Computed values

According to DFT (r2SCAN), a Zn atom (bonded to 5 O at 1.93 to 2.50 Å) in amorphous InGaZnO4 (cooled at 270 K/ps) (defect-free, quenched sample 2) (remark: such values missed their lab check; a learned potential made the glass) has a ⁶⁷Zn NMR quadrupolar coupling parameter C_Q of 25.1 MHz and an asymmetry η_Q of the quadrupole coupling tensor of 0.18.